Simulation summary

r2SCAN predicts that Ti<sub>2</sub>W<sub>5</sub> in Fmmm (biaxially strained by -2.25% in the (001) plane, cell otherwise fixed) has a mean distance to the nearest neighbour of 2.694 Å, a shortest distance from Ti to its first shell of neighbours of 2.694 Å and a longest distance from Ti to its first shell of neighbours of 2.736 Å.

LAK predicts that ordered Ga<sub>0.5</sub>Al<sub>0.5</sub>Sb in Cm has a hole mass (harmonic mean over directions) of 0.166 m_e.

r2SCAN predicts that MgPb3Sn2Se6 in P3m1 (+1% uniaxial strain along [11-20]) has an energy relative to the unstrained cell of 0.505 meV/atom and a uniaxial stress, positive in tension of 0.601 GPa.

PBEsol predicts that VTe in Cmcm (-2% biaxial strain in the (001) plane) (remark: doubtful) has a shortest distance from V to its first shell of neighbours of 2.754 Å and a longest distance from V to its first shell of neighbours of 2.846 Å.

r2SCAN predicts that LiNa2F6 in P321 has a density of 2.787 g/cm³, a mean distance to the nearest neighbour of 2.092 Å, a lattice constant a of 5.864 Å, a lattice constant c of 3.340 Å and a mean distance from the Na site to its 6 nearest neighbours of 2.280 Å.

PBEsol predicts that IrPd<sub>2</sub> in I4/mmm (12 GPa) has a volume of 13.8 Å³ per atom.

LDA gives MnNiTa<sub>2</sub> in P4/mmm a density of states within about 0.2 eV of the Fermi level of 0.927 states/eV per atom and a mean Fermi velocity of 3.252 10⁵ m/s.

SevenNet-l3i5 (machine-learned potential) gives IrPtSi<sub>2</sub> in Pmc2<sub>1</sub> a volume of 15.0 Å³ per atom.

PBE0 predicts that C<sub>26</sub>H<sub>8</sub>Br<sub>2</sub>F<sub>14</sub>N<sub>2</sub>O<sub>4</sub> in P-1 (2 GPa) has a computed band gap of 3.20 eV.

PBEsol gives Cs<sub>2</sub>O<sub>4</sub>U in I4/mmm ((001) in-plane biaxial strain of +1.5%) a static dielectric constant of 13.7.

r2SCAN predicts that AgBiCsRb in P2<sub>1</sub>/m has a formation energy of -0.42 eV per atom.

SCAN+rVV10 predicts that ordered Ga<sub>0.75</sub>Al<sub>0.25</sub>P<sub>0.25</sub>As<sub>0.75</sub> in P3m1 has an electron effective mass of 0.12 electron masses.